## HfGa2-type Al₂Ti, W_Al (next to 8 Al and 4 Ti), substitution level 1/16
r²SCAN+rVV10 results
ΔE_sub: 1.08 eV